Computed values

With r2SCAN+D4, we obtain for a neutral O interstitial in In6NP5 in P3m1 (36-atom cell, from the pure elements) a defect formation energy of -1.16 eV.
With r2SCAN, we obtain for a neutral Ti vacancy (next to 12 Fe and 4 Ti) in Ti3Fe8Pt in P3m1 (36-atom cell, from the pure elements) (remark: doubtful) a defect formation energy of 3.86 eV.
Calculations on a neutral germanium antisite on the palladium site (Ge_Pd) (site 1 of 3) in Pd₄ScCa₂Ge₃ in P-4m2, no. 115 (30-atom cell, chemical potentials of the pure elements) with PBEsol yield a defect formation energy of 0.92 eV.
With optB88-vdW, we obtain for neutral interstitial platinum (Ptᵢ) in Al₂Pt₂Ba in P4/nmm, no. 129 (30-atom cell, chemical potentials of the pure elements) (remark: doubtful: it includes the strain energy of another functional's geometry) a defect formation energy of 1.02 eV.